First-principles data

DFT-PBE run on CsKF2 (No. 166) finished: E_f = -2.65 eV per atom
DFT-PBEsol run on NbWO4 (No. 65) finished: distance from W to its farthest first-shell neighbor = 2.034 Å
DFT-PBE run on anatase-type stannic oxide (No. 141) (remark: doubtful) finished: hole effective mass mh* harmonically averaged over directions = 3.946 m0
DFT-PBE run on Hf3NbO8 (No. 115), biaxially strained by -1% in the (001) plane finished: average in-plane stress (σxx + σyy)/2 (tensile > 0) = -5.727 GPa
hybrid DFT (HSE06) run on ZrVSe2Te2, sheet, +2.4% biaxial strain in its plane finished: net magnetization = 0.28 μB per atom
DFT-PBE run on Pb6ZnSe7 (No. 166) (remark: doubtful: it includes the strain energy of another functional's geometry) finished: E_f = -0.52 eV per atom
MACE-MPA-0 (machine-learned potential) run on Ni3Ag2CuSn2 (No. 25), biaxially strained by +3% in the (001) plane (remark: doubtful: it relaxed to a cell whose proportions differ from the given one's by over 8%) finished: energy difference ΔE with respect to the unstrained lattice = 1.592 meV/atom, average in-plane stress (σxx + σyy)/2 (tensile > 0) = 0.506 GPa
PET-OMAD-S (machine-learned potential) run on NbZrN2 (No. 187) finished: lowest zone-center optical phonon frequency (negative if imaginary) = 160.3 cm^-1